First-principles data

| formula | symmetry | method | result | experimental value |
|---|---|---|---|---|
| Ba3Fe2O8 | C2/m | r2SCAN+U | mean atomic volume 15.6 Å^3/atom | - |
| U2BN | R-3m | PBE | site magnetic moment (max.) 0.99 μ_B; spontaneous magnetization 0.00 T; magnitude of the spin polarisation P at the Fermi energy 0.0 %; min(E<sub>non</sub>-FM) − E<sub>FM</sub> -7 meV per magnetic atom | - |
| Co<sub>4</sub>Cr<sub>16</sub>O<sub>39</sub> | Pmm2, no. 25 | r2SCAN | mean atomic volume 9.4 Å^3/atom | - |
| orthorhombic RbK4Cl5 | Pmmn | r2SCAN+rVV10 | energy relative to the most stable decomposition products 36 meV per atom | - |
| Sr<sub>8</sub>NiSn | C2, no. 5 | r2SCAN | site magnetic moment (max.) 0.46 μ_B; spontaneous magnetization 0.00 T; magnitude of the spin polarisation P at the Fermi energy 0.0 %; min(E<sub>non</sub>-FM) − E<sub>FM</sub> -28 meV per magnetic atom | - |
| Ca(OH)Cl (calcium hydroxychloride) | P6<sub>3</sub>mc, no. 186 | vdW-DF-cx | mean atomic volume 15.6 Å^3/atom | - |
| alpha-mercury sulfide | - | r2SCAN+D4 | calculated bandgap energy 1.78 eV | band gap 2.0 eV (α (cinnabar, hexagonal)) |
| CuMn<sub>2</sub>F<sub>6</sub> | C2/m, no. 12 | r2SCAN+U | density 4.35 g/cc | - |
| LiCo<sub>3</sub>O<sub>5</sub> | Cmcm, no. 63 | r2SCAN+U | magnetization M 0.00 μB/atom | - |
| Li3AlN2 | Pn-3m | HSE06 | calculated minimum direct energy gap 3.52 eV | Li3AlN2 (Ia-3): band gap 4.4 eV (direct) |
| MgPdBr6 | R-3 | r2SCAN+rVV10 | mean atomic volume 25.7 Å^3/atom | - |
| Y<sub>2</sub>BiSe<sub>3</sub>I<sub>3</sub> | Pmmn, no. 59 | r2SCAN+D4 | heat of formation -1.46 eV/atom | - |
| LiMn<sub>4</sub>P<sub>3</sub> | I-4m2, no. 119 | r2SCAN+rVV10 | heat of formation -0.56 eV/atom | - |
| Fe3MoN4 | Pm-3m | r2SCAN | heat of formation -0.08 eV/atom | - |
| Ag3Au5S4 | P-1 | Slack's formula on r2SCAN+rVV10's elastic constants | phonon thermal conductivity at T = 300 K (Slack model) 0.1 W/(m·K) | - |
| LiAlF<sub>4</sub> (lithium tetrafluoroaluminate) | C2/c, no. 15 | HSE06 | calculated bandgap energy 9.80 eV | - |
| MnRh2N | I4/mmm | PBE | heat of formation -0.02 eV/atom | - |
| Cs<sub>3</sub>IO<sub>2</sub>(IO<sub>3</sub>)<sub>2</sub> | Cm, no. 8 | r2SCAN+rVV10 | heat of formation -1.05 eV/atom | - |
| spinel cadmium chromium selenide | Fd-3m, no. 227 | r2SCAN+rVV10 | density 5.68 g/cc; energy relative to the most stable decomposition products -26 meV per atom; E<sub>coh</sub> 3.63 eV/atom | density 5.68 g/cm³ (spinel) |
| N<sub>2</sub>O<sub>3</sub> (nitrous anhydride) | P2<sub>1</sub>/m, no. 11 | r2SCAN+D4 | density 1.73 g/cc; energy relative to the most stable decomposition products 179 meV per atom | N2O3 (solid): density 1.694 g/cm³ (158 K) |
| Cu<sub>2</sub>NiO<sub>3</sub> | Pmmn, no. 59 | r2SCAN | mean atomic volume 9.8 Å^3/atom | - |
| Zn<sub>4</sub>TeS<sub>3</sub> | I-42m, no. 121 | DD-r2SCANH with spin-orbit coupling | offset of the lowest direct gap above the band gap computed with DD-r²SCANH 0.00 eV | - |
| MnRu | Pnma, no. 62 | r2SCAN | mean atomic volume 13.5 Å^3/atom | - |
| Na<sub>2</sub>PtPb<sub>4</sub> | P4/mmm, no. 123 | r2SCAN | bulk elastic modulus 37 GPa | - |
| Li<sub>3</sub>V<sub>2</sub>O<sub>5</sub> | P1, no. 1 | r2SCAN+U | site magnetic moment (max.) 1.45 μ_B; spontaneous magnetization 0.00 T; min(E<sub>non</sub>-FM) − E<sub>FM</sub> -18 meV per magnetic atom | - |
| Ni2O3(ClO4) | P-3 | r2SCAN | density 3.21 g/cc; energy relative to the most stable decomposition products 115 meV per atom; E<sub>coh</sub> 3.52 eV/atom | - |
| Cs2KAgO2 | Pnnm | r2SCAN+rVV10 | calculated bandgap energy 2.20 eV | - |
| Cu3Au-type Mn<sub>3</sub>Ge | - | r2SCAN | calculated bandgap energy 0.00 eV | Mn3Ge (phase not stated): band gap 0 eV (a metal, no gap) |
| Fe<sub>4</sub>Ta<sub>2</sub>O<sub>9</sub> | C2, no. 5 | r2SCAN+U | density 7.14 g/cc; energy relative to the most stable decomposition products 4 meV per atom | - |
| YPdAu4 | R3m | r2SCAN | magnetization M 0.00 μB/atom | - |
| MnCo<sub>3</sub> | R-3m, no. 166 | r2SCAN | mean atomic volume 11.6 Å^3/atom | - |
| Co<sub>3</sub>IrS<sub>8</sub> | R-3, no. 148 | r2SCAN | mean atomic volume 14.6 Å^3/atom | - |